Computed values

## interstitial C near the interfaces of SiO2 on 4H-SiC(0001) and (000-1), 3.3 Å into the amorphous SiO2 from interface 1, the Si face, (0001), of 4H-SiC against SiO2, bonded to 1 O + 1 Si at charge +2, bonded to 1 O + 2 Si at charge -2
HISS results
remark: one site in one model; one charge is only metastable; includes a wider rearrangement of the stack; the same calculation in HSE06 missed its lab check
E(-1/-2) − EV in terms of the 4H-SiC valence band edge: 4.47 eV

## an O vacancy near the interface of Al2O3 on 4H-SiC(0001), 0.8 Å into the amorphous Al2O3 from interface 1, the Si face, (0001), of 4H-SiC against Al2O3, at a site bonded to 1 Al + 1 Si
DFT (r2SCAN) results
remark: one site in one model; a metastable level in HSE06; a lower structure may be missing; the same calculation in HSE06 missed its lab check
E(+2/+1) − EV in terms of the 4H-SiC valence band edge: 0.66 eV